Simulation summary

| Compound | System | Functional | Remark | Result |
|---|---|---|---|---|
| otherwise clean AlN(11-20) | reaction OH* → O* + H* (decomposition of an adsorbed fragment; the group's H moves to a surface N atom that is three or more bonds from its site, and its O atom bonds to a surface Al atom that is two bonds from its site) at two bonded surface atoms (Al-OH and N-H), 1.07 nm² cell | r2SCAN+rVV10 | - | saddle-point distance R(H···N) of the bond formed in the reaction 1.20 Å; saddle-point distance R(O···Al) of the bond formed in the reaction 2.02 Å; TS bond length of the scissile O-H bond 1.32 Å; lower limit for the imaginary reaction-coordinate frequency of the activated complex 993 1/cm |
| hydroxylated alpha-Al2O3 (0001) surface with 15.3 bridging OH groups per square nanometre | reaction O-H* + (O)2Hf(NEtMe)2* → (O)3Hf(NEtMe)* + HNEtMe (later ligand exchange; following O-H* + Hf(NEtMe)4 → O-Hf(NEtMe)3* + HNEtMe and then O-H* + O-Hf(NEtMe)3* → (O)2Hf(NEtMe)2* + HNEtMe; the grafted Hf is bonded to two O and one OH of the surface), 1.37 nm² supercell | r2SCAN+rVV10 | - | R(H-N) in the transition-state geometry, new bond 1.42 Å; TS bond length of the O–H bond that is cleaved 1.13 Å; TS bond length of the Hf–N bond that is cleaved 2.23 Å; lower bound on the size of the imaginary frequency along the reaction coordinate at the TS 563 1/cm |
| bare TiN(100) surface | reaction InCp → C5H4In* + H* (by C-H scission, with the H going to the surface's N; InCp = (cyclopentadienyl)indium), surface cell area 1.16 nm² | r2SCAN+rVV10 | its electronic state is in doubt | H–N separation at the saddle point for the bond that forms 1.24 Å; dTS(C–H) of the bond cleaved in the reaction 1.51 Å; lower bound for the imaginary normal-mode frequency of the first-order saddle point 1134 1/cm |
| hydroxylated ZrO2 (monoclinic) (-111), 4.5 bridging OH/nm^2 | reaction O-Hf(NMe2)3* + H2O → O-Hf(NMe2)2(OH)* + HNMe2 (co-reactant's ligand exchange; following O-H* + Hf(NMe2)4 → O-Hf(NMe2)3* + HNMe2; the grafted Hf is bonded to two O of the surface), 1.33 nm² supercell | r2SCAN+rVV10 | - | R(H-N) in the transition-state geometry, new bond 1.42 Å; R(Hf-O) in the transition-state geometry, new bond 2.33 Å; TS bond length of the O–H bond that is cleaved 1.11 Å; TS bond length of the Hf–N bond that is cleaved 2.26 Å; lower bound on the size of the imaginary frequency along the reaction coordinate at the TS 387 1/cm |
| Si(100)-(2×1), with one OH and one H on each dimer, and every OH on the same side of the row | reaction O-H* + SiH3(NiPr2) → O-SiH3* + HNiPr2 (first ligand exchange), 1.18 nm² cell | r2SCAN+rVV10 | - | saddle-point distance R(H···N) of the bond formed in the reaction 1.06 Å; saddle-point distance R(Si···O) of the bond formed in the reaction 2.39 Å; TS bond length of the scissile O-H bond 1.60 Å; TS bond length of the scissile Si-N bond 1.86 Å |
| β-Si3N4(0001) substrate with reactive-site densities of 6.0 NH2/nm² and 6.0 NH/nm² | reaction N-H* + N-SiH2(NEt2)* → (N)2SiH2* + HNEt2 (later ligand exchange; following N-H* + SiH2(NEt2)2 → N-SiH2(NEt2)* + HNEt2; the grafted Si is bonded to one NH of the surface), 1.50 nm² supercell | r2SCAN+rVV10 | - | distance between H and N at the transition state, the shorter of two bonds the reaction forms 1.03 Å; TS bond distance H-N, longer of the two bonds formed in the reaction 1.60 Å; R(Si-N) in the transition-state geometry, new bond 1.89 Å; TS bond length of the shorter of the two N–H bonds that are cleaved 1.13 Å; transition-state interatomic distance of the N–H bond broken in the reaction, larger of two values 2.32 Å; TS bond length of the Si–N bond that is cleaved 1.87 Å |
| amorphous InGaZnO4 with 6.9 OH per nm² | reaction O-SnMe(NMe2)2* + H2O → O-SnMe(NMe2)(OH)* + HNMe2 (co-reactant's ligand exchange; following O-H* + SnMe(NMe2)3 → O-SnMe(NMe2)2* + HNMe2; the grafted Sn is bonded to two O of the surface), 1.16 nm² cell | r2SCAN+rVV10 | one patch of a glass that a learned potential made | R(H-N) in the transition-state geometry, new bond 1.41 Å; R(Sn-O) in the transition-state geometry, new bond 2.28 Å; TS bond length of the O–H bond that is cleaved 1.14 Å; TS bond length of the Sn–N bond that is cleaved 2.22 Å; lower bound on the size of the imaginary frequency along the reaction coordinate at the TS 545 1/cm |
| α-cristobalite SiO2(101) with 4.9 single silanols per nm² | reaction In-O-H* + Hf(NMe2)4 → In-O-Hf(NMe2)3* + HNMe2 (next cycle's ligand exchange; following O-H* + InMe3 → O-InMe2* + CH4 and then O-InMe2* + H2O → O-InMe(OH)* + CH4 and then O-InMe(OH)* + H2O → O-In(OH)2* + CH4; the grafted In is bonded to one O and one OH of the surface), 1.63 nm² cell | r2SCAN+rVV10 | - | R(H-N) in the transition-state geometry, new bond 1.50 Å; R(Hf-O) in the transition-state geometry, new bond 2.11 Å; TS bond length of the O–H bond that is cleaved 1.10 Å; TS bond length of the Hf–N bond that is cleaved 2.18 Å; lower bound on the size of the imaginary frequency along the reaction coordinate at the TS 550 1/cm |